Q: What does PBEsol give for Ga<sub>2</sub>AlB<sub>2</sub>P<sub>5</sub> (Cm, monoclinic)?
A: The onset of strong absorption (10 per μm) is 2.864 eV, the reflectance at 589 nm is 33.90 %, the refractive index at 589 nm is 3.786, the extinction coefficient at 589 nm is 0.066, the refractive index at 193 nm is 1.434 and the extinction coefficient at 193 nm is 3.115.

Task: estimate the PBEsol result for Ca2Pt2Pd2P3 (I-4m2).
Answer: lowest optical phonon at the zone centre (negative if imaginary) 62.66 cm⁻¹

Task: estimate the HSE06 result for ZnPb4Se4Te (I4mm).
Answer: theoretical band gap 0.76 eV

Q: What does r2SCAN give for a neutral Y vacancy (site 3 of 3) in La2Y3LuO9 (P3m1) (45-atom cell, from the pure elements)?
A: The formation energy is 13.68 eV.

Task: estimate the LDA result for a (110)-oriented surface of ScPt<sub>2</sub>Zn (P4/mmm, tetragonal) (film 9.3 angstroms in thickness) (remark: doubtful: it includes the strain energy of another functional's geometry).
Answer: surface energy 1.39 J/m²

Q: What does PBEsol give for a (11-20)-oriented surface of HgZn<sub>2</sub>S<sub>3</sub> (P3m1, trigonal) (film 5.8 angstroms in thickness)?
A: The surface energy is 0.40 J/m².

Task: estimate the LDA result for LaGeI (P-3m1).
Answer: density of states within about 0.2 eV of the Fermi level 0.351 states/eV per atom

Task: estimate the HSE06 result for S substituting for Se in CdInAlSe4 (I-4) (1 in 20).
Answer: theoretical widest gap near the Fermi level 2.385 eV and theoretical gap between filled and empty levels 2.385 eV

Q: What does PET-MAD-S 1.6 (machine-learned potential) give for LaAg<sub>2</sub>Al<sub>2</sub> (P4/nmm, tetragonal)?
A: The elastic constant C44 is 41.29 GPa, the Poisson's ratio (Hill average) is 0.323, the longitudinal speed of sound in a polycrystal is 4.269 km/s, the transverse speed of sound in a polycrystal is 2.183 km/s and the elastic Debye temperature is 263.5 K.

Task: estimate the GAM result for the (10-10) surface of D019 Fe3Ga (P63/mmc) (13.2 Å film).
Answer: density of states within about 0.2 eV of the Fermi level 0.797 states/eV per atom, spin polarisation near the Fermi level -52.75 % and largest spin moment on one atom 2.725 μB

Experiment gives Pb0.8Sn0.2Te (alloy, Fm-3m) a band gap of 0.21 eV (300 K, p-type, near-surface region, from extrapolation of capacitance curve, electrolyte capacitance-voltage).
Q: What does r2SCAN give for Pb4SnTe5 (Immm)?
A: The theoretical widest gap near the Fermi level is 0.793 eV and the theoretical gap between filled and empty levels is 0.793 eV.

Task: estimate the r²SCAN+SOC result for a lead-on-silver substitution in Ca<sub>2</sub>AgAl<sub>7</sub> (P4mm, tetragonal) (1-in-4 replacement).
Answer: density of states within about 0.4 eV of the Fermi level 0.245 states/eV per atom

Task: estimate the rVV10+SOC result for Hf<sub>8</sub>FeCoZn<sub>2</sub> (I4/mmm, tetragonal).
Answer: net magnetic moment 0.09 μB per atom

Q: What does r2SCAN give for neutral cobalt on the aluminum site (next to 6 Al, 2 Co, 4 Ni and 2 Rh) in RhCoNi<sub>4</sub>Al<sub>6</sub> (Pmm2, orthorhombic) (periodic cell with 24 atoms) (remark: doubtful)?
A: The net spin moment of the cell is 5.238 μB and the largest spin moment on one atom is 1.863 μB.

Task: estimate the AM05 result for Hg substituting for Zn in Ba3Sr3AgZn2 (P31m) (1 in 6).
Answer: density of states within about 0.4 eV of the Fermi level 1.083 states/eV per atom

Task: estimate the MACE-MPA-0 (machine-learned potential) result for neutral platinum on the tin site in RhPtPdSn (Pmmm, orthorhombic) (32-atom host supercell, chemical potentials taken from the elemental phases).
Answer: formation energy 1.89 eV

Task: estimate the PBEsol result for a neutral calcium vacancy (site 2 of 2) in Ca<sub>3</sub>InN<sub>3</sub> (Cmcm, orthorhombic) (28-atom host supercell, chemical potentials taken from the elemental phases).
Answer: formation energy 5.92 eV

Task: estimate the r2SCAN result for Ti<sub>4</sub>Pt<sub>3</sub> (R-3, rhombohedral).
Answer: density of states within about 0.4 eV of the Fermi level 0.952 states/eV per atom

Q: What does HSE06 give for a bromine-on-tellurium substitution in La<sub>2</sub>NTe (Cccm, orthorhombic) (1-in-8 replacement)?
A: The density of states within about 0.4 eV of the Fermi level is 0.431 states/eV per atom.

Q: What does PBEsol give for the (100) surface of Ir2Co (C2/m) (4.7 Å film)?
A: The surface energy is 3.30 J/m².

Task: estimate the PBEsol result for a carbon-on-nitrogen substitution (site 2 of 8) in In<sub>5</sub>Ga<sub>2</sub>AlN<sub>8</sub> (P3m1, trigonal) (1-in-24 replacement) (remark: doubtful).
Answer: net spin moment of the cell 0.119 μB and largest spin moment on one atom 0.041 μB

Q: What does PET-OMAD-S (machine-learned potential) give for a sulfur-on-tellurium substitution (site 2 of 7) in HfPd<sub>3</sub>Te<sub>7</sub>Se (P3m1, trigonal) (1-in-21 replacement) (remark: doubtful: it includes the strain energy of another functional's geometry)?
A: The substitution energy is 0.15 eV.

Task: estimate the r2SCAN result for the neutral platinum self-interstitial in La<sub>2</sub>Pt<sub>4</sub>Al<sub>3</sub>Si (P-4m2, tetragonal) (periodic cell with 30 atoms).
Answer: density of states within about 0.4 eV of the Fermi level 0.507 states/eV per atom

Q: What does PBEsol give for CuAu3InSb (R3m)?
A: The volume is 18.7 Å³ per atom.